First-principles data

## InLiO (space group P4/mmm)
DFT-PBE results
density of states within about 0.2 eV of the Fermi level: 0.160 states/eV per atom
mean Fermi velocity: 7.453 10⁵ m/s

## S2Se2TaW (space group P-6m2), tantalum-site indium (In_Ta), 1/4 substitution
rev-vdW-DF2 results
density of states within about 0.4 eV of the Fermi level: 0.281 states/eV per atom

## HfSnTe4 (space group Imma), Cl substituting for Te (next to 2 Hf and 1 Sn), 12.5% Cl
DFT-r2SCAN results
density of states within about 0.4 eV of the Fermi level: 0.308 states/eV per atom

## bct elemental tin (space group I4/mmm)
DFT-r2SCAN results
density of states within about 0.4 eV of the Fermi level: 0.516 states/eV per atom

## Ga6WZr (space group C2/m)
DFT-PBE results
density of states within about 0.4 eV of the Fermi level: 0.335 states/eV per atom

## PbHgS2 (space group R3m), (11-20) surface, 6.1 Å film
DFT-PBEsol results
ionization potential: 5.42 eV

## TiW4 (space group C2/m), (100) face, 12.8 Å thick layer
DFT-PBEsol results
work function: 4.50 eV

## AsCuSiZr (space group P4/nmm)
DFT (LDA) results
density of states within about 0.2 eV of the Fermi level: 0.185 states/eV per atom

## Fe2GeSi (space group P21), (100) face, 13.7 Å thick layer
DFT-PBE results
surface energy: 1.55 J/m²

## chromium gallium carbide MAX phase, neutral chromium vacancy (V_Cr), 32-atom supercell, referenced to the pure elements
PET-OMat-S (machine-learned potential) results
formation energy: 1.78 eV

## yttrium orthoscandate (YScO3) (space group P21/m), (010) face, 3.7 Å thick layer
DFT-HSE06 results
electron affinity: 1.44 eV

## NbS6Sn2 (space group P-3m1), tin-site indium (In_Sn), 12.5% In doping
PBE+D3(BJ) results
lattice constant a: 3.558 Å
lattice constant c: 17.19 Å
mean distance from the doped site to its 6 nearest neighbours: 2.584 Å
change in volume per atom: -0.534 %

## AlGaP2 (space group R3m), neutral aluminum-on-phosphorus antisite (Al_P) (next to 3 Ga and 1 P), 28-atom supercell, referenced to the pure elements
DFT-r2SCAN results
formation energy: 2.17 eV

## Sn2S3Se (space group Imm2), (110) surface, 10.5 Å film
DFT-PBEsol results
ionization potential: 5.87 eV

## 9R-zinc monosulfide (space group R3m), (11-20) face, 5.8 Å thick layer
DFT-PBE results
electron affinity: 3.54 eV
experimental value: ZnS (phase not stated): electron affinity = 3.9 eV (300 K)

## CHf2NZr (space group R3m)
DFT-PBE results
lattice constant a: 3.285 Å
lattice constant c: 23.61 Å